Calculated properties

| formula | space group | case | functional | remark | result |
|---|---|---|---|---|---|
| GdMnGe2O7 | Cmme, orthorhombic | neutral Gd on the Mn site (GdMn), 44-atom cell | DFT (PBEsol) | - | mean outward shift of the defect site's first shell of neighbours 0.268 Å; largest shift of a host atom 0.288 Å |
| InAl2NAs2 | I-4m2 | - | HSE06 hybrid DFT | - | calculated widest gap near the Fermi level 0.300 eV; calculated gap between filled and empty levels 0.300 eV |
| CsKCdPb | Ama2, orthorhombic | - | HSE06 hybrid DFT | - | formation energy -0.2 eV/atom |
| MAX-phase Mo2GaC | - | (10-10) surface plane, 7.9 Å film | HISS | doubtful: it includes the strain energy of another functional's geometry | surface energy 2.9 J/m2 |
| SbSeCl | - | sheet | rVV10 | doubtful | ionization potential 5.9 eV |
| LN-type zinc tin trioxide | - | Nb substitutional on Sn (NbSn), 25% Nb | r2SCAN meta-GGA | - | lattice constant a 5.273 Å; lattice constant c 14.10 Å; change in volume per atom 0.673 % |
| ordered In0.5Ga0.5S0.25Se0.75 | Pm, monoclinic | - | r2SCAN+D3(BJ) | - | mean distance from Ga to its 4 nearest neighbours 2.470 Å |
| LuCr4Al8 | I4/mmm | neutral Cr vacancy, 26-atom cell | DFT (PBEsol) | doubtful | mean outward shift of the defect site's first shell of neighbours 0.013 Å; largest shift of a host atom 0.090 Å |
| ordered CrW0.5Mo0.5N2 | P-6m2, hexagonal | - | HSE06 hybrid DFT | - | density of states within about 0.2 eV of the Fermi level 0.326 states/eV per atom |
| triclinic iridium ditelluride | P-1, triclinic | As substitutional on Te (AsTe) (site 3 of 5), 1 in 30 | DFT (PBEsol) | - | density of states within about 0.4 eV of the Fermi level 0.427 states/eV per atom |
| TlMo2O2Cl7 | P-1, triclinic | - | DD-RSH-CAM | doubtful: the result may have an error that comes from the set-up or the analysis | largest spin moment on one atom 0.532 μB |
| Pd6CuBi | P4/mmm, tetragonal | neutral Cu on the Pd site (CuPd) (next to 2 Bi, 2 Cu and 8 Pd), 32-atom cell | r2SCAN+SOC | - | density of states within about 0.4 eV of the Fermi level 0.768 states/eV per atom |
| monoclinic Y2O3 | C2/m | Ge substituting for O (site 3 of 5), 1 in 27 | MS0 | doubtful: it includes the strain energy of another functional's geometry | substitution energy 10.2 eV |
| ScPd8 | C2/m, monoclinic | - | r2SCAN meta-GGA | - | density of states within about 0.4 eV of the Fermi level 0.942 states/eV per atom |
| Nb5Mn | P4/mmm, tetragonal | - | r2SCAN+SOC | - | density of states within about 0.4 eV of the Fermi level 0.938 states/eV per atom |
| NbCuSe2 | P63mc, hexagonal | (11-20) surface plane, 8.8 Å film | PET-OMat-S (machine-learned potential) | - | surface energy 0.7 J/m2 |
| TiVN | P3m1 | (11-20) surface, 8.7 Å film | EV93 | - | density of states within about 0.2 eV of the Fermi level 0.601 states/eV per atom; spin polarisation near the Fermi level 3.76 %; largest spin moment on one atom 0.754 μB |
| Mg3ScAlSiO8 | Cm, monoclinic | - | MACE-MPA-0+D3(BJ) (machine-learned potential) | - | bulk modulus 162 GPa |
| VNi2Si3 | R3m, rhombohedral | neutral vacant Ni site (Va_Ni) (next to 5 Si and 3 V), 24-atom cell | DFT (PBEsol) | - | density of states within about 0.4 eV of the Fermi level 0.531 states/eV per atom |
| PdNiGe | P31m, trigonal | Sn substitutional on Ge (SnGe) (next to 6 Ni and 3 Pd), 1 in 9 | r2SCAN meta-GGA | - | substitution energy 0.9 eV |
| Sc3Pd2Ge4 | C2/m, monoclinic | Al substitutional on Ge (AlGe) (9-fold site), 1 in 12 | r2SCAN-L | doubtful: it includes the strain energy of another functional's geometry | substitution energy 0.1 eV |
| Zr2PbO2 | I4/mmm, tetragonal | neutral interstitial B (B_i), 25-atom cell, from the pure elements | r2SCAN meta-GGA | - | formation energy 0.8 eV |
| Pd4Ag | Immm, orthorhombic | - | HSE06 hybrid DFT | - | density of states within about 0.2 eV of the Fermi level 1.017 states/eV per atom |
| LaO2 | Immm, orthorhombic | - | DD-PBE0 | - | calculated widest gap near the Fermi level 5.415 eV; calculated gap between filled and empty levels 5.415 eV |